Q: What does r2SCAN give for TiU2O6 (P2/c, No. 13)?
A: The average voltage vs. Li down to 0.05 V is 0.33 V, the capacity for lithium uptake on discharge to 0.05 V is 519 mAh/g and the ΔV/V0 after Li uptake to a lower cutoff of 0.05 V is 74 %.

Task: estimate the r2SCAN result for Hf2W2SiH5 (P4/nmm) (metal: Li, role: anode, start: crystal) (remark: the crystal is unstable).
Answer: average voltage vs. Li down to 0.05 V 0.78 V

Task: estimate the r2SCAN+D4 result for Li4SbS2Br3 (P21/m, No. 11) (metal: Li, role: anode).
Answer: average voltage vs. Li down to 0.05 V 1.48 V, capacity for lithium uptake on discharge to 0.05 V 355 mAh/g and ΔV/V0 after Li uptake to a lower cutoff of 0.05 V 40 %

Q: What does r2SCAN give for TiNpUO6 (Pc, No. 7)?
A: The average voltage vs. Li down to 0.05 V is 0.32 V, the capacity for lithium uptake on discharge to 0.05 V is 505 mAh/g and the ΔV/V0 after Li uptake to a lower cutoff of 0.05 V is 72 %.

Task: estimate the r2SCAN+rVV10 result for ferric oxychloride (FeOCl) (Pmmn, No. 59).
Answer: average voltage vs. Li down to 0.05 V 1.95 V, capacity for lithium uptake on discharge to 0.05 V 749 mAh/g and ΔV/V0 after Li uptake to a lower cutoff of 0.05 V 41 %